Crystal	Symmetry	Case	Theory	Remark	Result
monoclinic HfO2(-111) ALD starting surface with 2.3 terminal hydroxyls and 2.3 bridging hydroxyls (OH) per nm²	-	reaction O-Hf(NEtMe)3* + H2O → O-Hf(NEtMe)2(OH)* + HNEtMe (co-reactant's ligand exchange; following O-H* + Hf(NEtMe)4 → O-Hf(NEtMe)3* + HNEtMe; the grafted Hf is bonded to two O of the surface), surface cell area 1.31 nm²	ωB97M-V//r²SCAN+rVV10	not checked against measurements	ΔE_ads before reaction (negative if bound) -1.32 eV; energy change on going from the separated reactants to the separated products -0.69 eV; reaction energy at the most stable site found, from separated reactants to separated products -0.84 eV; E(adsorbed products) − E(separated reactants), before desorption -0.78 eV; energy needed to release the adsorbed product into the gas phase 0.09 eV
freestanding ZrO2 membrane with (100) faces and 6 cation layers, derived from the monoclinic P21/c polymorph	-	NH3 uptake: 2 per 28 Å² per face	r²SCAN+rVV10	not checked against measurements; sensitive to the arrangement of H; the k-mesh can miss a band edge	bulk-referenced electron affinity (average of the two surfaces) 0.35 eV
an isolated pair of neutral Sc and Sn atoms	-	lowest electronic state found, spin-unrestricted	scalar-relativistic r²SCAN	-	⟨S²⟩ at 0.25 Å 1.37; ⟨S²⟩ at 0.3 Å 0.75; ⟨S²⟩ at 0.35 Å 3.75; ⟨S²⟩ at 0.4 Å 3.76; ⟨S²⟩ at 0.45 Å 3.76; ⟨S²⟩ at 0.5 Å 3.76
Kr–Mo pair (neutral atoms, isolated)	-	lowest electronic state found, relative to the separated-atom limit	scalar-relativistic CCSD(T)	not checked against measurements	pair potential V(r) at r = 3 Å 0.145 eV; pair potential V(r) at r = 3.25 Å 0.054 eV; pair potential V(r) at r = 3.5 Å 0.011 eV
a-InGaZnO (In:Ga:Zn = 4:2:3)	-	metal with a share of the trapped electrons at interstitial H (charge -1; with two electrons trapped on metals)	LAK on r²SCAN geometries	such values missed their lab check, which had only other elements; a learned potential made the glass; most sites may ionize in a larger cell; some sites include a lasting rearrangement of the glass; most sites are probably less stable than at charge +1	mean magnitude of the ¹¹⁵In quadrupolar coupling constant C_Q over 28 sites where that atom is In 267 MHz; smallest ¹¹⁵In NMR quadrupolar coupling magnitude C_Q among 28 sites where the atom in question is indium 83 MHz; highest absolute value of C_Q(¹¹⁵In) across 28 sites occupied by indium 429 MHz; ¹¹⁵In NQCC (C_Q) magnitude scatter (1σ, N = 28 In sites) 95 MHz; unsigned ¹¹⁵In QCC (C_Q), avg. of the 8 sites with In–O CN of 3 338 MHz; unsigned ¹¹⁵In QCC (C_Q), avg. of the 15 sites with In–O CN of 4 269 MHz
one Hf atom on suspended single-layer 1H-MoSe2 containing one Mo vacancy	-	-	HSE06+rVV10 on r²SCAN+rVV10 geometries	the same calculation in r2SCAN+rVV10 missed its lab check	E_ads at the most favorable site, referenced to the isolated atom, positive for binding 13.98 eV; E_TS (through-sheet penetration, free atom = 0) -6.92 eV; energy change from an adatom on the pristine sheet to the most stable site -11.77 eV; saddle-point energy for permeation through the sheet, relative to an adatom on the pristine sheet -4.71 eV
free-standing (112) slab of tetragonal (P42/nmc) Hf0.5Zr0.5O2 with 8 cation layers	-	indexed on a 3.6 × 3.6 × 5.2 Å cell, Hf and Zr in alternate planes, with 1 × (3 O replaced by 2 N) on each face per 37 Å² cell	PBEsol on r²SCAN+rVV10 geometries	not checked against measurements; it may have no barrier to the lower form; only metastable	specific surface energy (mean of both faces, relative to the crystal and free NH3 and H2O at 0 K) 3.3 J/m2; relative energy (references: monoclinic P21/c bulk, free NH3 and free H2O, 0 K) 1056.3 meV per cation; unsigned vacuum potential jump ΔV_vac between opposite faces 0.07 eV
CH3C(CH)N(ads) → CH2C(CH)N(ads) + H(ads) on the Mo(111) surface	-	-	harmonic transition-state theory on r²SCAN+rVV10//rev-vdW-DF2	the same calculation in rev-vdW-DF2 missed its lab check on barriers	log10 k_f(200 °C) in s⁻¹ 3.3; log10 k_f(300 °C) in s⁻¹ 4.9; log10 k_f(400 °C) in s⁻¹ 6.0; log10 of the reverse rate coefficient in s⁻¹ per surface site at 300 °C, for unit coverages of the reacting species 3.5
Mo(CH3C(CH2)(CH3)N) adsorbed on Si-terminated hexagonal MoSi2(10-11)	-	-	rev-vdW-DF2	this method missed its lab check	energy of formation from Mo(s), CH4(g), NH3(g) and H2(g) 2.67 eV
W_In-H complex near the a-Al2O3/a-In3GaZn2O8 interface	-	6.5 Å into the a-In3GaZn2O8 from interface 1	hybrid DFT (HSE06)	one site in one model; not checked against measurements	E_b(H) referenced to H interstitial 5.3 Å inside a-In3GaZn2O8, bound > 0, E_F = E_V of a-In3GaZn2O8 -1.26 eV; E_b (positive if bound) vs. interstitial H 5.3 Å into amorphous In3GaZn2O8, E_F at mid-gap of amorphous In3GaZn2O8 -1.26 eV; binding energy (positive if bound) relative to interstitial H 5.3 Å into the amorphous In3GaZn2O8, Fermi level at the CBM of amorphous In3GaZn2O8 -0.95 eV
underdense amorphous InGaZnO4 of density 4.75 g/cm³	-	O atom (neighbours Ga at 1.82 Å (which has 3 O), Ga at 1.89 Å (4 O), In at 2.22 Å (5 O); 2.98 Å from the defect) at an O vacancy (charge +2; the missing O was bonded to 1 Ga and 2 Zn; nearest metals Ga at 2.5 Å, Zn at 2.8 Å, Zn at 2.9 Å, In at 3.0 Å and Ga at 3.7 Å)	r²SCAN with half a core hole	such values missed their lab check; a learned potential made the glass	oxygen K-edge absorption threshold shift ΔE relative to the same atom in the absence of the defect -0.47 eV; change in oxygen K-edge X-ray absorption centroid energy from that of the same atom without the defect 0.02 eV
Si(001)-(2×1)-H surface with SB steps (unrebonded)	-	reaction SiH3(g) + H* → SiH4(g) (abstraction by a radical) at a surface Si atom at a step's edge, surface cell area 4.73 nm²	transition-state theory on r²SCAN+rVV10	this method missed its lab check on barriers; a barrierless path may exist	log10 r (r in s⁻¹ per free site), from the gas phase at 1 Torr and 400 °C 4.5; log10 r (r in s⁻¹ per free site), from the gas phase at 1 Torr and 600 °C 4.4; log10 r (r in s⁻¹ per free site), from the gas phase at 1 Torr and 800 °C 4.3; log10 r (r in s⁻¹ per free site), from the gas phase at 1 Torr and 1000 °C 4.3
pentatitanium trisilicide	P63/mcm, no. 193	Ti_Si center	r²SCAN + dilute-defect thermodynamics	not checked against measurements; uses lower magnetic states in which it wasn't relaxed	Arrhenius formation energy at 300 °C at exact stoichiometry 1.61 eV; effective formation energy at 300 °C with 0.2 at.% excess Si 4.17 eV; effective formation energy at 300 °C with 0.2 at.% excess Ti 0.00 eV
B in place of one Ti atom 0.6 Å below the Si/Ti-terminated C54-TiSi2(131) surface	-	axes a < b < c, B relaxes off the site	r²SCAN+rVV10 on rescaled rev-vdW-DF2 geometries	the same calculation in rev-vdW-DF2 missed its lab check on pure metals; metastable, as a structure with a displaced host atom lies over 1 eV lower	substitutional impurity formation energy (μ_B set by gaseous BH3 minus 3/2 H2, μ_Ti by bulk solid Ti) 2.95 eV
gas-phase abstraction Ir(EtCp)(chd) + H → Ir(cyclo[C(CHCH3)CHCHCHCH])(chd) + H2	-	chd: 1,3-cyclohexadiene	PW6B95-D3(BJ)//ωB97X-D3(BJ)	the same calculation in ωB97M-V missed its lab check on transition metals' reaction enthalpies	heat of reaction ΔH at 298 K -63.7 kJ mol⁻¹
gas-phase ion-pair formation e⁻ + SiHMe2 → SiHMe⁺ + CH3⁻ + e⁻	-	-	CCSD(T)//ωB97X-D3(BJ)	not checked against measurements	thermodynamic threshold (T = 0 K) 11.03 eV